{"formula": "HfZr3C4", "sg": "Pm-3m", "xc": "SevenNet-0 (machine-learned potential)", "volume per atom [Å³/atom]": 13.0}
{"formula": "CdGeI6", "sg": "P312", "xc": "PBE+D3(BJ)", "volume per atom [Å³/atom]": 36.8}